Computed values

crystal	symmetry	case	theory	remark	surface energy [J/m2]	experiment
LaAlWO6	P312	(11-20) surface, 5.1 Å film	HISS+SOC	doubtful: it includes the strain energy of another functional's geometry	1.00	-
HfNi2Si2(100)	P4/nmm, tetragonal	3.7 Å thick layer	LDA	doubtful: it includes the strain energy of another functional's geometry	2.23	-
CaMgGe	Pnma	(001) surface, 12.4 Å film	LDA	doubtful: it includes the strain energy of another functional's geometry	0.95	-
SiS2	Pna21	(110) surface, 13.9 Å film	GAM	-	0.57	-
RhAl6Ge2	P-62m	(10-10) surface, 11.6 Å film	LDA	doubtful: it includes the strain energy of another functional's geometry	0.93	-
ordered MgS0.8Se0.2(100)	I4/mmm, tetragonal	5.6 Å thick layer	SG4	-	1.10	-
Sc6Se2S3(010)	C2/m, monoclinic	11.0 Å thick layer	LDA	doubtful: it includes the strain energy of another functional's geometry	1.34	-
ThPtAl(10-10)	P-62m, hexagonal	6.2 Å thick layer	PET-OMat-S (machine-learned potential)	-	1.32	-
Fe3Pt2Pd(110)	P4/mmm, tetragonal	7.6 Å thick layer	EAM (force field)	-	2.34	-
SrAu2SiSe4(010)	I222, orthorhombic	19.3 Å thick layer	PET-OMat-S (machine-learned potential)	-	0.28	-
AuBi2Sb	R-3m	(10-10) surface, 3.7 Å film	LDA	doubtful: it includes the strain energy of another functional's geometry	0.52	-
SrCa2Au3(110)	P4/mmm, tetragonal	12.9 Å thick layer	MS1	doubtful: it includes the strain energy of another functional's geometry	0.63	-
Ti3GaC(110)	C2/m, monoclinic	11.8 Å thick layer	OFR2	doubtful: it includes the strain energy of another functional's geometry	2.52	-
Pb2HgS3(100)	C2/m, monoclinic	6.0 Å thick layer	r2SCAN+SOC	-	0.51	-
BeZnS2	I-42d	(110) surface, 7.2 Å film	HSE06	-	0.54	-
NdIrP(110)	I4_1md, tetragonal	4.3 Å thick layer	PBEsol	-	1.29	-
TaV3Ga2C2	P3m1	(11-20) surface, 5.9 Å film	SevenNet-0 (machine-learned potential)	-	2.31	-
YC(010)	C2/m, monoclinic	8.7 Å thick layer	HSE06	doubtful: it includes the strain energy of another functional's geometry	1.47	-
SrPdZnGa2(100)	I-4m2, tetragonal	8.7 Å thick layer	PET-OMat-S (machine-learned potential)	-	0.74	-
CaMg5La2(100)	I4/mmm, tetragonal	12.4 Å thick layer	r2SCAN	-	0.74	-
SrCuBiSe3	P21/m	(010) surface, 6.1 Å film	r2SCAN+SOC	doubtful: it includes the strain energy of another functional's geometry	0.57	-
PuIn(110)	P4/mmm, tetragonal	13.2 Å thick layer	PET-OMat-S (machine-learned potential)	-	0.87	-
WMo	Fd-3m	(111) surface, 7.3 Å film	TM	doubtful: it includes the strain energy of another functional's geometry	4.17	-
IrZn2Ge	P63/mmc	(0001) surface, 4.1 Å film	WC	doubtful: it includes the strain energy of another functional's geometry	1.34	-
Ru2CoNi2Al3	R3m	(11-20) surface, 10.2 Å film	HSE06	doubtful: it includes the strain energy of another functional's geometry	2.05	-
BaIrGe(100)	P4/nmm, tetragonal	4.2 Å thick layer	MACE-MPA-0 (machine-learned potential)	-	0.67	-
Ti2MoPd	Fm-3m	(110) surface, 11.0 Å film	PBEsol	-	2.42	-
IrB	Cmcm	(100) surface, 8.1 Å film	MACE-MPA-0 (machine-learned potential)	-	2.22	-
Co(0001)	P6/mmm, hexagonal	6.4 Å thick layer	PET-OMat-S (machine-learned potential)	-	2.70	Co (Fm-3m): mean surface energy 1.95 J/m² (solid at melting point)
NbNi3(0001)	R-3m, rhombohedral	12.8 Å thick layer	HSE12	doubtful: it includes the strain energy of another functional's geometry	2.35	-
Nb3WMo2(100)	Cmmm, orthorhombic	9.0 Å thick layer	HSEsol	doubtful: it includes the strain energy of another functional's geometry	3.06	-
KCeSe4(100)	P4/nbm, tetragonal	6.3 Å thick layer	PBEsol	-	0.56	-